Computed values

orthorhombic Cu2ZnGeSe4 (space group Aem2, #39) was studied in sX-LDA (remark: doubtful: it includes the strain energy of another functional's geometry), where its energy relative to the I-42m order equals 1.697 meV/atom.

orthorhombic Ag2CdSiTe4 (space group Ama2, #40) was studied in optPBE-vdW (remark: doubtful: it includes the strain energy of another functional's geometry), where its energy relative to the I-42m order equals 83.74 meV/atom.

Within r2SCAN meta-GGA, Hg4SSeTe2 (space group C2) is found to have an energy relative to the I-42m order of -9.955 meV/atom.

orthorhombic LiZn2ScO4 (space group Aem2, #39) was studied in HSE06 hybrid DFT, where its energy relative to the I-42m order equals 13.64 meV/atom.

tetragonal MgTl2HfTe4 (space group P4/nbm, #125) was studied in vdW-DF2, where its energy relative to the I-42m order equals 5.205 meV/atom.

Within DFT-LDA, orthorhombic Cu2CdSiTe4 (space group Aem2, #39) (remark: doubtful: it includes the strain energy of another functional's geometry) is found to have an energy relative to the I-42m order of 23.83 meV/atom.

orthorhombic Li2HgBr4 (space group Aem2, #39) was studied in HISS (remark: doubtful: it includes the strain energy of another functional's geometry), where its energy relative to the I-42m order equals 19.05 meV/atom.

monoclinic ordered Mg0.25Hg0.5Zn0.25Se (space group C2, #5) was studied in GGA-PBEsol, where its energy relative to the I-42m order equals -2.050 meV/atom.